Calculations on a slab model of the tetragonal ZrO₂ (101) surface (P42/nmc, free-standing, 6 cation layers) (indexed on a 3.6 × 3.6 × 5.2 Å cell, bare, doped with 2 Lu for Zr and 1 O vacancy per 45 Å² cell, dopants in the second cation layer) with r2SCAN on r2SCAN+rVV10 geometries (remark: the same calculation in r2SCAN+rVV10 missed its lab check; the doped film is only metastable with the dopants in the middle) yield a Lu segregation energy from the middle of the slab, negative values favourable of -0.452 eV per Lu.